SiO2 on Si(110), Si dangling bond (backed by three Si, a centre of the Pb family) near the interface, 0.8 Å into the Si from interface 2, total charge 0, reaction: Si• + H2 → Si-H + H by LC-ωPBE + transition-state theory with a kT/h prefactor (remark: one path at one site in one model; the released atom ends up bonded, not free; the same calculation in HSE06 missed its lab check) => log10 of the ZPE-corrected forward rate constant in s⁻¹ at 125 °C -1.9, log10 of the ZPE-corrected forward rate constant in s⁻¹ at 400 °C 4.4, log10 of the ZPE-corrected reverse rate constant in s⁻¹ at 125 °C 8.2, log10 of the ZPE-corrected reverse rate constant in s⁻¹ at 400 °C 10.3
the gas-phase reaction WCl2(OiPr)4 → WCl2(OiPr)3 + OiPr by a collision-limit estimate on ωB97M(2)//PBE0-D3(BJ) (remark: not checked against measurements) => log10 k$_∞$ (s⁻¹), upper bound, 200 °C -16.6, log10 k$_∞$ (s⁻¹), upper bound, 300 °C -10.1, log10 k$_∞$ (s⁻¹), upper bound, 400 °C -5.5
CNTi$_2$ in #141, cobalt diffusing by the vacancy mechanism, ordered compound, not a random alloy, X_Ti–V_Ti pair (X = migrating atom) by r²SCAN (remark: this method missed its lab check; diffusion in real samples may be far faster) => E$_a$ for diffusion, equilibrium c$_v$, vs. bulk Ti 9.17 eV
Ga-Zn-O in the amorphous phase (Ga:Zn at. ratio 5:1), H atom (neighbours Ga at 1.55 Å (which has 3 O); nearest O at 2.71 and 2.76 Å) at an O vacancy holding one H (charge 0; as H on metal; the missing O was bonded to 3 Ga; nearest metals Ga at 1.9 Å, Ga at 1.9 Å, Ga at 2.0 Å, Ga at 3.6 Å and Zn at 3.7 Å) by HSE06 on r²SCAN geometries (remark: not checked against measurements; a learned potential made the glass; this form is never the stable one in HSE06) => isotropic part of the ¹H hyperfine tensor 92 MHz, smallest-magnitude eigenvalue of the ¹H hyperfine matrix 87.0 MHz, principal hyperfine parameter A$_{ii}$ of ¹H (second largest in magnitude) 88.0 MHz, principal hyperfine parameter A$_{ii}$ of ¹H (largest in magnitude) 103 MHz
CSi in #216, substitutional N solute on the Si site at a coherent (111) twin boundary, rotational twin, charge state +1 by HSE06 on r²SCAN geometries (remark: not checked against measurements) => dopant segregation energy at the site closest to the fault plane, taken from the side of the polar fault with the lower dopant energy, negative values meaning segregation is favored 0.143 eV, dopant segregation energy at the most favorable site near the fault, taken from the side of the polar fault with the lower dopant energy, negative values meaning segregation is favored -0.003 eV
butanal adsorbed on amorphous SiO2 with 2.1 OSiMe3 and 2.1 OH per nm², non-dissociative adsorption, θ = 0.69 nm⁻² by ωB97M-V//r²SCAN+rVV10 (remark: not checked against measurements; one small patch, and a learned potential made the glass; the surface is metastable, as it has a lower form; at best metastable, as a reacted form is lower in r2SCAN+rVV10) => adsorption energy, defined as E(adsorbate/surface) − E(surface) − E(free adsorbate) -0.78 eV
removal of CO from gaseous Mo(CO)2(NH3) to leave Mo(CO)(NH3) by CCSD(T)//ωB97X-D3(BJ) (remark: not checked against measurements; some of this molecule's thresholds have a large triples correction; a ground state's spin is unsure) => D_0 1.93 eV
thermal ALD growth of IrSi on the Si-terminated IrSi(011) surface (indexed with b < a < c) from sequential pulses of Ir(acac)(CO)$_2$ and then Si$_2$H$_6$, doses: 10 Pa for 2 s then 100 Pa for 10 s, with 5 s purges, acac: acetylacetonate by a mean-field microkinetic model on rev-vdW-DF2 (worse than guessing on published processes) (remark: this model missed its lab check; growth from the precursor alone may be false; the precursor already loosens a ligand as it lands; the model has no sink for the precursor's carbon, so any that stays limits growth; saturation is unsure, as dense layers rebuild the surface; no growth of IrSi, with solid SiO2 favoured; that may be false, as this functional puts deposition too far uphill) => net Ir growth per cycle at 100 °C 0.00 atoms/nm², net Si growth per cycle at 100 °C 0.00 atoms/nm², net Ir growth per cycle at 200 °C 0.043 atoms/nm², net Si growth per cycle at 200 °C 0.072 atoms/nm²
beta-Si$_3$N$_4$ (0001) (clean surface), S atom (in C2H5S; bonded to C, and to N and Si of the surface) of reacted EtSH (split into C2H5S (on N and Si) and H (on Si)), θ = 0.67 nm⁻² by r²SCAN on r²SCAN+rVV10 geometries (remark: the surface is metastable, as it has a lower form; other products may be lower) => Bader charge on S in the ground state 0.27 e, Bader charge on core-ionised S, counting the hole's positive charge 0.15 e, ΔN$_{Bader}$ of the adsorbate (core-hole state minus ground state, overestimates charge transfer) 0.76
amorphous oxide with a metal composition of In:Ga:Zn = 5:1:6, In atom (neighbours O at 2.12, 2.15, 2.17, 2.17, 2.32 and 2.32 Å; nearest metal In at 2.95 Å), pristine, quenched model 3 by r²SCAN ΔSCF (remark: not checked against measurements; a learned potential made the glass) => In 3d core-level binding energy shift relative to the In average in the defect-free film 0.03 eV
dissociation of gaseous NH into N and H atoms by ωB97M-V//ωB97X-D3(BJ) (remark: not checked against measurements) => D_0 3.46 eV
HF* on γ-TiAl(110) with Al termination by detailed balance with unit sticking on r²SCAN+rVV10//rev-vdW-DF2 (remark: the same calculation in rev-vdW-DF2 missed its lab check on binding energies; some starts fell apart, so it may be short-lived; the slab's lower magnetic state isn't used) => log10(k$_d$/s⁻¹) for desorption at 200 °C 10.9, log10(k$_d$/s⁻¹) for desorption at 300 °C 11.3, log10(k$_d$/s⁻¹) for desorption at 400 °C 11.6
unsupported w-AlN(0001) film (P6_3mc, 4 cation layers), 2×2 cell, with 1 × (N³⁻ added on the positive face and N³⁻ taken off on the negative face) per 33 Å² cell by r²SCAN+rVV10 (remark: not checked against measurements) => polar displacement ratio u$_{mid}$/u$_{bulk}$ (mid-film component along u$_{bulk}$) 97 %, magnitude of the in-plane cation–anion polar displacement at the film center 0.001 Å, mid-slab polar offset of cations from anions in the direction of the positive surface 0.570 Å
an isolated pair of neutral La and Hf atoms, lowest electronic state found, spin-unrestricted by scalar-relativistic r²SCAN => ⟨S²⟩ value at R = 0.9 Å 0.76, ⟨S²⟩ value at R = 1 Å 0.76, ⟨S²⟩ value at R = 1.1 Å 0.76, ⟨S²⟩ value at R = 1.2 Å 3.76, ⟨S²⟩ value at R = 1.3 Å 3.76, ⟨S²⟩ value at R = 1.4 Å 3.76
V(NEtMe)4 adsorbed on bare Cu(111), non-dissociative adsorption, θ = 0.67 nm⁻² by r²SCAN+rVV10 => net charge of the adsorbed species by Bader partitioning 0.09 e, work function change upon adsorption -1.04 eV, size of the Hirshfeld-partitioned spin moment on the adsorbed species 0.96 μ_B
In-Ga-O in the amorphous phase (In:Ga at. ratio 1:1), Ga atom (bonded to 5 O; 3.29 Å from the defect) at interstitial H (charge +1; as a hydroxyl; nearest metals Ga at 2.4 Å, In at 2.6 Å, Ga at 2.9 Å, In at 3.0 Å and In at 3.2 Å) by HSE06 on r²SCAN geometries (remark: such values missed their lab check; a learned potential made the glass) => ⁷¹Ga QCC (C_Q) -20.5 MHz